First-principles data

SrNi2Ge (space group #166) by r2SCAN -> formation energy -0.43 eV per atom
TaNbV2Cr2 (space group #44), superlattice, 1/1 stacking by r2SCAN -> mean interatomic distance between vanadium and its 6 nearest neighbouring atoms 2.488 Å